Calculated properties

Formula  Case  Theory  Remark  Bond length of the newly formed Hf–F bond in the product state [Å]
m-HfO2(001), clean surface  etch step *HfF2 + HF(g) → *HfF2-F + H (on 1 O), where F is shared with Hf (HF splitting its H-F bond; once the site has reacted with 2 HF), periodic surface cell, 1.06 nm² in area  r2SCAN+rVV10  the product is barely a minimum; the surface is metastable, as it has a lower form  2.22